According to PBE+D3, a (010)-oriented MgZn₃S₃Se surface (Cm) (5.8 Å film) has a calculated direct band gap of 3.084 eV.
According to HSE06 hybrid DFT, Zn substituting for In (site 3 of 3) in In3GaAl2N6 (P3m1) (1 in 9) has a calculated maximum gap around the Fermi energy of 1.326 eV and a calculated energy gap between occupied and unoccupied states of 0.000 eV.
At the r2SCAN meta-GGA level, a (10-10)-oriented Ti₂CN surface (R-3m) (4.3 Å film) shows a surface energy σ of 3.54 J m-2.
At the DFT (PBE) level, a neutral W-site vacancy (VW) in tetragonal WSi₂ (I4/mmm) (under +1% of biaxial strain in the (001) plane, 27-atom cell) shows a density of electronic states g(E) within roughly 0.4 eV on either side of the Fermi level of 0.175 states/eV per atom.
According to PBE+D3, a neutral Al-site vacancy (VAl) (site 1 of 4) in Al₄N₂SbP (Pm) (32-atom cell) has a density of electronic states g(E) within roughly 0.4 eV on either side of the Fermi level of 0.159 states/eV per atom.
At the DFT-LDA level, a neutral Ge interstitial in R8 Ge (R-3) (32-atom cell) shows a density of electronic states g(E) within roughly 0.4 eV on either side of the Fermi level of 0.269 states/eV per atom.
According to DFT (PBEsol), a (11-20)-oriented TiNbC₂ surface (R-3m) (6.2 Å film) has an E_vac − EF of 3.97 eV.
At the DFT-LDA level, In3SbBi2 (Pmm2) (remark: doubtful) shows a density of electronic states g(E) within roughly 0.4 eV on either side of the Fermi level of 0.289 states/eV per atom.
According to HSE06 hybrid DFT, a (010)-oriented ZrTiS₄ surface (P2₁/m) (7.3 Å film) has a calculated band gap of 1.81 eV.
At the DFT (PBE) level, SnSi₂CGe₂ (Cm) shows a cell parameter a of 12.69 Å, a lattice parameter b of 3.690 Å, a lattice constant c of 5.458 Å, a ρ of 4.746 g/cc, an avg. NN distance rNN of 2.155 Å and a lattice parameter β (conventional cell) of 114.6 deg.
At the DFT-LDA level, hcp Y (P63/mmc) (remark: doubtful) shows an average band velocity magnitude at EF of 2.627 10⁵ m/s.
At the PBE+D3 level, a (11-20)-oriented Al₂NP surface (R3m) (10.3 Å film) (remark: doubtful: it includes the strain energy of another functional's geometry) shows a surface energy σ of 0.56 J m-2.
According to r2SCAN+rVV10, ThNi₂ (Fd-3m) has a density of electronic states g(E) within roughly 0.4 eV on either side of the Fermi level of 0.960 states/eV per atom.
According to revPBE, a (001)-oriented pyrite FeSe₂ surface (11.4 Å film) (remark: doubtful) has an electron affinity χ of 4.41 eV.
According to r2SCAN meta-GGA, GaAl₅Sb₄As₂ (Pm) has an average distance from As to its 4 nearest neighbors of 2.491 Å and an average distance from Sb to its 4 nearest neighbors of 2.659 Å.
At the r2SCAN meta-GGA level, a (10-10)-oriented wurtzite LiCl surface (3.4 Å film) shows a calculated direct band gap of 6.865 eV. Experimentally, bulk LiCl (rock salt, Fm-3m) has a band gap of 9.4 eV (mostly low-temperature values).
According to DFT-LDA, a neutral Sc-site vacancy (VSc) in Sc₂InN₃ (P-3m1) (under +3% of biaxial strain in the (0001) plane ({111} on the underlying cubic axes), 24-atom cell, from the pure elements) has a defect formation energy of 9.65 eV.
At the r2SCAN meta-GGA level, GaSe (P63/mmc) (remark: doubtful: it includes the strain energy of another functional's geometry) shows an enthalpy of formation of -0.39 eV per atom. Experiment gives GaSe (phase not stated) a formation enthalpy of -38 kcal/mol (298 K).
At the DFT (PBE) level, GaAl₂NAs₂ (Imm2) shows a density of electronic states g(E) within roughly 0.2 eV on either side of the Fermi level of 0.027 states/eV per atom.
According to DFT (PBEsol), the (010) surface of BaPbSn2S4 (C2/m) (10.5 Å film) has an IP of 3.89 eV.
According to GLLB-SC, Ge5STe4 (Cm) has a calculated direct band gap of 1.070 eV.
According to rev-vdW-DF2, WMoSe₃S (P3m1) (remark: doubtful: it includes the strain energy of another functional's geometry) has a mixing energy relative to WMoSe₄ and WMoS₄ in the P-6m2 structure of 16.14 meV per atom.
According to rev-vdW-DF2, a neutral Si vacancy (site 2 of 6) in Ge4Si3 (R3m) (42-atom cell, Ge-rich) (remark: doubtful: it includes the strain energy of another functional's geometry) has a defect formation energy of 2.02 eV.
At the r2SCAN meta-GGA level, a (001)-oriented Ti₂VN₃ surface (I4/mmm) (12.5 Å film) shows an avg. NN distance rNN of 2.038 Å, a slab thickness d between the centres of the outermost atoms of 10.64 Å and a shortest interatomic distance of 1.942 Å.
At the PBEsol+D3(BJ) level, a sheet of H4MgCdO4 (C2/m) (1 layer) (remark: doubtful) shows an orientationally averaged effective hole mass (harmonic average) of 1.169 m₀.
At the MACE-MPA-0 (machine-learned potential) level, Sc₃AlGa₂N₆ (C2/m) shows an enthalpy of formation of -1.10 eV per atom.
At the PBE+rVV10L level, a neutral Ga-site vacancy (VGa) (site 7 of 7) in InGa₇As₈ (P1) (32-atom cell) (remark: doubtful) shows a total magnetic moment per cell of 0.001 Bohr magnetons and a maximum site-projected spin moment of 0.000 Bohr magnetons.
According to vdW-DF-cx, a (100)-oriented HfCoNiSi₂ surface (I-4m2) (5.6 Å film) has an E_vac − EF of 4.46 eV.
According to DFT (PBEsol), the (110) surface of B2 RhAl (Pm-3m) (12.7 Å film) has an E_vac − EF of 4.83 eV.
According to DFT (PBEsol), a (100)-oriented TiNiGe₂ surface (Pmn2₁) (3.9 Å film) has an avg. NN distance rNN of 2.434 Å, a slab thickness d between the centres of the outermost atoms of 2.802 Å and a shortest interatomic distance of 2.397 Å.
According to DFT (PBEsol), a neutral Mn-on-Si antisite defect (MnSi) in Mn₂Co₄GaSi (R-3m) (32-atom cell, from the pure elements) has a defect formation energy of 2.15 eV.
According to DFT (PBE), a (001)-oriented Hf₂ZrC₃ surface (Immm) (9.9 Å film) has a calculated band gap of 0.00 eV.